Calculated properties

| Formula | Symmetry | Case | Functional | Remark | Result | measured |
|---|---|---|---|---|---|---|
| thortveitite-type In2Ge2O7 | C2/m | (110) surface, 5.3 Å film | HSE06@PBE | - | conduction band minimum below the vacuum level 5.59 eV | - |
| half-Heusler ScAuSn | - | - | vdW-DF-C09 | - | calculated bandgap 0.15 eV | - |
| TiVO₄ | Cmmm, orthorhombic | chromium-for-vanadium substitution (Cr_V), 1 in 4 | PBE | - | density of states N(E) averaged over approximately E_F ± 0.4 eV 0.331 states/eV per atom; spin polarisation of the electronic states near the Fermi level 92.01 %; M_tot per cell 5 μB; largest single-site spin moment (m_max) 2.445 μB | - |
| GaAl₂As₃ | - | (100)-cut slab, about 8 Å thick ({110} on the underlying cubic axes), with Sb for the outermost As | PBE | - | mean nearest-neighbour distance 2.500 Å; geometric thickness (center to center of the outermost atoms) 7.178 Å; substituent–host NN distance in the slab 2.605 Å | - |
| xenotime yttrium phosphate | I4₁/amd, tetragonal | - | r2SCAN | - | lattice constant a 6.904 Å; c-axis lattice parameter 6.026 Å; theoretical density 4.253 g/cm3; mean nearest-neighbour distance 1.670 Å; minimum nearest-neighbour distance 1.541 Å | a = 6.89, c = 6.04 Å (xenotime, natural mineral), density 4.307 g/cm³ (xenotime, 298 K) |
| ordered Sn₀.₅Ge₀.₅ScInSe₄ | C222, orthorhombic | - | PBEsol | - | formation energy -0.77 eV atom⁻¹ | - |
| Ti₃Sn | Pm3̄m, cubic | (111) surface, 7.2 Å film | PET-OMAD-S (machine-learned potential) | - | surface energy σ 1.54 J/m² | - |
| ScIn2GaO6 | R3 | Si substituting for Ga, 1 in 4 | PBE | - | lattice constant a 5.373 Å; c-axis lattice parameter 14.45 Å; average bond length at the dopant site (6 nearest neighbors) 1.858 Å; change in average atomic volume -0.327 % | - |
| β-mercury sulfide | - | (110) surface, 16.7 Å film | vdW-DF-cx | doubtful: it includes the strain energy of another functional's geometry | surface energy σ 0.32 J/m² | - |
| TiB | Pnma | (001) surface, 6.7 Å film | PBE | - | density of states N(E) averaged over approximately E_F ± 0.2 eV 0.785 states/eV per atom | - |
| SnSiGe2 | Pmm2 | As substituting for Ge (site 4 of 6), 16.7% As | PBEsol+D3+SOC | - | calculated E_LUMO − E_HOMO 0.000 eV | - |
| AlScO3 | P3m1 | sheet, 4 layers | PBE+D3(BJ) | - | mean nearest-neighbour distance 1.865 Å; geometric thickness (center to center of the outermost atoms) 24.76 Å; average interlayer spacing 6.789 Å | - |
| GaAlAs2 | R3m | Be substituting for Al (site 2 of 2), 1 in 8 | MACE-MPA-0 (machine-learned potential) | - | substitution energy 0.83 eV | - |
| monoclinic zirconia | - | (001) surface, 7.8 Å film | HSE06@PBE | - | conduction band minimum below the vacuum level 2.55 eV | ZrO2 (phase not stated): electron affinity 2.07 eV |
| InGa2Al2As5 | I-4m2 | - | PBEsol | - | CBM effective mass 0.05 mₑ | - |
| Ga₄Al₂P₃SbAs₂ | Cm, monoclinic | - | SCAN | doubtful: it includes the strain energy of another functional's geometry | energy relative to the composition-weighted average of Ga₄Al₂P₃As₃ and Ga₄Al₂P₃Sb₃ in their Cm forms 0.720 meV/atom | - |